[SevenNet-l3i5 (machine-learned potential)] Bi2Sb2SeTe5, neutral Se-on-Bi antisite (next to 1 Se and 5 Te) in a sheet, 20-atom cell, from the pure elements: E_form = 0.91 eV
[HSE06@PBE] Al3As2Sb (P3m1), (11-20) surface, 6.3 Å film: ionization potential = 5.50 eV
[PBEsol] Al4Sr (I4/mmm, no. 139): cell volume per atom = 21.8 Å3/atom
[r²SCAN] NbTi5N6 (P-3m1, no. 164): density of states within about 0.4 eV of the Fermi energy = 0.420 states/eV per atom
[PBE] AgFeGa4Se8 (P1), Br substituting for Se (site 2 of 4), 1 in 16: ΔE_sub = -0.38 eV
[HSE03] InAs, (110) film, about 9 Å thick: ionization potential = 5.17 eV
[PBEsol] wurtzite AlN (P63mc): ΔHf = -1.52 eV per atom [lab value: formation enthalpy -76.5 kcal/mol (298 K)]
[PBEsol] ZrHf3O8 (I-42m, no. 121): computed largest eigenvalue gap in the neighborhood of the Fermi level = 4.393 eV, computed HOMO-LUMO energy gap ΔEHL = 4.393 eV
[PBE] ZrO2, (010) film, about 8 Å thick, with Sn for the outermost Zr: electron affinity (EA) = 4.17 eV
[rev-vdW-DF2] GaInSSe (R3m, no. 160), two-dimensional crystal, 4 layers (remark: doubtful): ionization potential = 6.34 eV
[HSE06] Li2ZnCdAs2 (P-4m2) (remark: doubtful: it includes the strain energy of another functional's geometry): mixing enthalpy with respect to F-43m LiCdAs and F-43m LiZnAs = 6.855 meV atom⁻¹
[GLLB-SC] AlSb (F-43m), (110) surface, 13.1 Å film: computed smallest valence-to-conduction band gap at the same k-point = 1.827 eV [lab value: bulk AlSb (zincblende, F-43m): smallest direct gap 2.3 eV (0 K, at zone centre)]
[PBEsol] Mo3CP2 (R32, no. 155), (10-10) facet, 9.4 Å film: average nearest-neighbor distance ⟨dNN⟩ = 2.242 angstrom, extent of the slab's atomic coordinates along the surface normal = 8.442 angstrom, separation of the closest pair of atoms = 1.983 angstrom
[HSE06@PBE] antifluorite dirubidium sulfide: computed smallest valence-to-conduction band gap at the same k-point = 3.288 eV
[PBE+D3(BJ)] SbNbSe4 (P2/m, no. 10), two-dimensional crystal, 2 layers: average nearest-neighbor distance ⟨dNN⟩ = 2.600 angstrom, geometric thickness (center to center of the outermost atoms) = 9.099 angstrom, average interlayer distance d = 5.873 angstrom
[LAK] In4Ca4SbAs3 (R3m, no. 160), neutral vacant As site (Va(As)), 24-atom cell, from the pure elements (remark: doubtful: it includes the strain energy of another functional's geometry): E_form = 2.40 eV